DFT results

4H-SiC (P6$_3$mc), oxygen-for-carbon substitution complexed with the carbon vacancy (O$_{C}$–V$_{C}$) by r2SCAN → lowest energy found at a separation of 4.35 Å relative to the nearest-neighbor pair (charge state +2) 1.19 eV, lowest energy found at a separation of 4.36 Å relative to the nearest-neighbor pair (charge state +2) 1.20 eV
zinc-blende Si$_{0.5}$Ge$_{0.5}$, arsenic-for-silicon substitution complexed with a gallium-for-silicon substitution (As$_{Si}$–Ga$_{Si}$), an ordered alloy by r2SCAN (remark: As_Si–Ga_Si(0) can rearrange into a lower defect) → lowest energy found at a separation of 5.55 Å relative to the nearest-neighbor pair (charge state 0) 0.08 eV
zinc-blende GaAs (F-43m), O on As's site next to a vacancy of Ga by r2SCAN → lowest energy found at a separation of 4.7 Å relative to the nearest-neighbor pair (charge state -2) 1.14 eV
beta-Ga$_2$O$_3$ (C2/m), fluorine-for-oxygen substitution complexed with a hafnium-for-gallium substitution (F$_{O}$–Hf$_{Ga}$) by r2SCAN → lowest energy found at a separation of 3.64 Å relative to the nearest-neighbor pair (charge state +2) -0.13 eV
monoclinic ZrO$_2$ (P2$_1$/c), nitrogen-for-oxygen substitution complexed with the oxygen vacancy (N$_{O}$–V$_{O}$) by r2SCAN → lowest energy found at a separation of 3.6 Å relative to the nearest-neighbor pair (charge state +1) 0.46 eV, lowest energy found at a separation of 4.04 Å relative to the nearest-neighbor pair (charge state +1) 0.23 eV, lowest energy found at a separation of 4.05 Å relative to the nearest-neighbor pair (charge state +1) 0.42 eV, lowest energy found at a separation of 4.2 Å relative to the nearest-neighbor pair (charge state +1) 0.36 eV, lowest energy found at a separation of 4.3 Å relative to the nearest-neighbor pair (charge state +1) 0.18 eV, lowest energy found at a separation of 4.64 Å relative to the nearest-neighbor pair (charge state +1) 0.47 eV
AlN, beryllium-for-aluminum substitution complexed with a titanium-for-aluminum substitution (Be$_{Al}$–Ti$_{Al}$) by r2SCAN → lowest energy found at a separation of 4.37 Å relative to the nearest-neighbor pair (charge state 0) 0.24 eV
wurtzite GaN (P63mc), F on N's site next to In on Ga's site by r2SCAN → lowest energy found at a separation of 3.23 Å relative to the nearest-neighbor pair (charge state +2) 0.08 eV, lowest energy found at a separation of 3.73 Å relative to the nearest-neighbor pair (charge state +2) 0.12 eV, lowest energy found at a separation of 3.74 Å relative to the nearest-neighbor pair (charge state +2) 0.12 eV, lowest energy found at a separation of 4.54 Å relative to the nearest-neighbor pair (charge state +2) 0.14 eV
BN (F$\bar{4}$3m), magnesium-for-boron substitution complexed with a sulfur-for-nitrogen substitution (Mg$_{B}$–S$_{N}$) by r2SCAN → lowest energy found at a separation of 2.99 Å relative to the nearest-neighbor pair (charge state 0) -0.76 eV